The reaction As (adatom) + P (top layer) → As (top layer) + P (adatom) (an adatom's exchange into the top layer) on clean (110) surface of GaP (1.25 nm² cell) was studied in transition-state theory on RPBE//r2SCAN+rVV10 (remark: not checked against measurements), where its log10 of the rate constant of crossing the barrier in s⁻¹ (400 °C) equals 5.9, its log10 of the rate constant of crossing the barrier in s⁻¹ (550 °C) equals 7.1 and its log10 of the rate constant of crossing the barrier in s⁻¹ (700 °C) equals 8.0.
Within r2SCAN on HSE06 geometries, Ag on Zn's site next to S on O's site in wurtzite ZnO (P63mc) (charge 0, spin 1/2, about C3v symmetry, nucleus: O with 4 Zn at 2.01 to 2.02 Å, 2.67 Å from the atom with the most spin) is found to have a quadrupole coupling eQVzz/h of ¹⁷O of -0.61 MHz and a net spin on the atom (in its Voronoi cell) of 0.032 electrons.
Within transition-state theory on HSE06-D3(BJ)//r2SCAN+rVV10, the etch step (*O)2SiF2 + HF(g) + iPrOH(g) → (*O)SiF3 + *OH + CH3(CH(CH3)(OH))(g) (HF breaking the Si-O back bond, with iPrOH as the proton's relay; once the site has reacted with 1 HF) on amorphous SiO2 surface with a coverage of 4.1 OH/nm² (at the Si that starts bonded to F at 1.57, F at 1.58, O at 1.60 and O at 1.61 Å, whose 1.61 Å bond breaks, 1.45 nm² cell) (remark: r2SCAN+rVV10 missed its lab check on barriers; one patch of a glass that a learned potential made; one site of one small amorphous model; the products lie above the transition state; the surface is metastable, as it has a lower form) is found to have a log10 of the rate constant of crossing the barrier in s⁻¹ (from the adsorbed state, 25 °C) of 1.9, a log10 of the rate constant of crossing the barrier in s⁻¹ (from the adsorbed state, 250 °C) of 6.6 and a log10 of the rate constant of crossing the barrier in s⁻¹ (from the adsorbed state, 600 °C) of 9.1.
Within harmonic transition-state theory on rev-vdW-DF2, the reaction N2O* → NO* + N* on Mo(110) precovered with 1.8 CH2CHCHCH2 per nm² (1.12 nm² cell) (remark: this method missed its lab check on clean surfaces' barriers; the layer rearranges into a higher form than its reference, and a lower one may exist; an adsorbed state may be short-lived; it may split as it lands; the layer has a lower arrangement that the search missed) is found to have a log10 of the forward rate constant in s⁻¹ (200 °C) of 8.6, a log10 of the forward rate constant in s⁻¹ (300 °C) of 9.4 and a log10 of the forward rate constant in s⁻¹ (400 °C) of 9.9.
Within G0W0@ωB97X-D3(BJ)//ωB97X-D3(BJ), gaseous CF3OCHF2 (name: difluoromethyl trifluoromethyl ether) is found to have a binding energy of occupied level 7 (counted from the highest, with levels of like energy grouped) of 18.4 eV.
An O atom (bonded to 2 Ga; 2.93 Å from the defect) at an O vacancy (charge 0; the missing O was bonded to 3 Ga; nearest metals Ga at 1.4 Å, Ga at 1.6 Å, Ga at 2.0 Å, Zn at 3.4 Å and Ga at 3.5 Å) in a-GaZnO (Ga:Zn = 2:1) was studied in r2SCAN (remark: not checked against measurements; a learned potential made the glass; with the core hole its sign may differ), where its initial-state O 1s binding-energy shift (relative to its element's mean in the defect-free film) equals -0.41 eV and its initial-state O 1s binding-energy shift (relative to the same atom without the defect) equals -0.04 eV.
Within HSE06, N_O near the a-Al2O3/a-InGa3Zn2O8 interface (1.2 Å into the amorphous Al2O3 from interface 1, at a site bonded to 2 Al + 1 Ga) (remark: one site in one model) is found to have a net spin moment (charge state +5) of 0.00 μB, a length of the N atom's shortest bond, to O (charge state +5) of 1.197 Å and an intrinsic atomic orbital (IAO) charge of the N atom (charge state +5) of 0.36 e.
Within ωB97X-D3(BJ), gaseous Pd(MeCp)(allyl) (name: (allyl)(methylcyclopentadienyl)palladium) is found to have a shortest Pd-C distance (center to ligand) of 2.076 Å, a longest Pd-C distance (center to ligand) of 2.418 Å and a MeCp-Pd-allyl angle of 175 degrees.
the reaction Zr(CH3)2Cp2(g) + 2/3 Si3H8(g) → ZrSi2(s) + CpH(g) + 7/2 C2H4(g) + 2/3 H2(g) was studied in optB88-vdW//rev-vdW-DF2 (remark: this method missed its lab check, putting depositions too far uphill), where its electronic reaction energy equals 1.11 eV, its reaction free energy with each gas at 1 bar (200 °C) equals -1.04 eV, its reaction free energy with each gas at 1 bar (300 °C) equals -1.51 eV and its reaction free energy with each gas at 1 bar (400 °C) equals -1.97 eV.
Within r2SCAN-D4//ωB97X-D3(BJ), the reactant-side complex on the gas-phase abstraction pathway from RuH2(PF3)4 + H to RuH(PF3)4 + H2 (doublet) (remark: not checked against measurements) is found to have an enthalpy at 298 K relative to the separated reactants of -0.8 kJ/mol.
Within r2SCAN, an In atom (neighbours O at 2.06, 2.07, 2.29 and 2.39 Å; H at 1.72 Å; nearest metal In at 3.17 Å; 1.72 Å from the defect) at an O vacancy holding two H (charge 0; as two H on metals; the missing O was bonded to 2 In and 1 Ga; nearest metals Ga at 1.9 Å, In at 2.0 Å, In at 2.1 Å, In at 3.4 Å and In at 3.8 Å) in amorphous In-Ga oxide (In:Ga = 2:1) (remark: not checked against measurements; a learned potential made the glass; the structure isn't a minimum in HSE06; includes a lasting rearrangement of the glass; with the core hole its sign may differ) is found to have an initial-state In 1s binding-energy shift (relative to its element's mean in the defect-free film) of -0.04 eV and an initial-state In 1s binding-energy shift (relative to the same atom without the defect) of 0.32 eV.
Within r2SCAN, an O atom (of a hydroxyl; neighbours Ga at 2.01 Å (which has 5 O), In at 2.18 Å (6 O), In at 2.38 Å (6 O); H at 0.972 Å; 0.97 Å from the defect) at interstitial H (charge +1; as a hydroxyl; nearest metals Ga at 2.5 Å, In at 2.6 Å, In at 2.8 Å, In at 2.8 Å and In at 3.1 Å) in amorphous phase of In-Ga-Zn-O with 2:3:1 cation stoichiometry (remark: such values missed their lab check; a learned potential made the glass; the sign means little, as η is near 1) is found to have a quadrupole coupling C_Q of ¹⁷O of -6.21 MHz and a field-gradient asymmetry η of 0.93.